{"formula": "Nb₃V₃As₂", "sg": "R32", "xc": "rev-vdW-DF2", "remark": "doubtful: it includes the strain energy of another functional's geometry", "V₃As–Nb₃As mixing energy (Pm-3n endmembers as reference) [meV/atom]": 46.47}